First-principles data

H$_{5}$NCl$_{2}$ (No. 44), external pressure of 8 GPa
functional: PET-OMat-S+D3(BJ) (machine-learned potential)
volume: 10.4 Å³/atom

LaRhPdAu (No. 47)
functional: vdW-DF3-opt1
volume: 18.5 Å³/atom